compound	space group	system	theory	result
MgHfNi4	F-43m, #216	neutral magnesium vacancy, 24-atom host supercell	N12	density of states within about 0.4 eV of the Fermi level 0.763 states/eV per atom
Fe5GaP	P4/mmm, #123	neutral gallium on the phosphorus site, 28-atom host supercell	PBEsol	density of states within about 0.4 eV of the Fermi level 0.788 states/eV per atom; spin polarisation near the Fermi level -55.00 %; net spin moment of the cell 41.28 μB; largest spin moment on one atom 2.327 μB
CaPd4In2Sn	R-3m, #166	-	PBEsol	density of states within about 0.4 eV of the Fermi level 0.346 states/eV per atom; shear modulus (Hill average) 30.47 GPa; Young's modulus (Hill average) 83.65 GPa; elastic constant C11 167.1 GPa; elastic constant C12 88.53 GPa; elastic constant C13 80.10 GPa
Au3Ag2In3	P63/mcm	Ni substituting for Ag, 1 in 8	HSE06	density of states within about 0.4 eV of the Fermi level 0.226 states/eV per atom
ordered Zr0.5Ti0.5Te3	P-1, #2	-	MGGAC	density of states within about 0.4 eV of the Fermi level 0.252 states/eV per atom
Co3Ni7	C2/m, #12	-	PBEsol	density of states within about 0.4 eV of the Fermi level 1.261 states/eV per atom; spin polarisation near the Fermi level -69.87 %; largest spin moment on one atom 1.750 μB
Sr5Ga9	R-3m, #166	yttrium dopant on a strontium site (16-fold site), sublattice concentration 1/10	PBEsol	density of states within about 0.4 eV of the Fermi level 0.396 states/eV per atom
Au8Ag3Al2	Cmmm, #65	germanium dopant on an aluminum site, sublattice concentration 1/4	PBEsol	density of states within about 0.4 eV of the Fermi level 0.318 states/eV per atom